Computed values

Crystal & Space group & System & Theory & Remark & Binding-energy shift of the B 1s photoemission peak from its position in the defect-free material [eV] & Initial-state contribution to the B 1s core-level shift relative to the perfect crystal [eV] & Screening contribution to the B 1s binding-energy shift with respect to the pristine crystal [eV] \\
\hline
h-boron nitride & P6₃/mmc, no. 194 & Vac_B-Si_B complex, at the measured lattice, charge -2, atom: B with 4 N at 1.54 to 1.63 Å, 2.9 Å from the defect & r2SCAN ΔSCF & such values missed their lab check, which had only other elements & -1.60 & -1.55 & -0.05 \\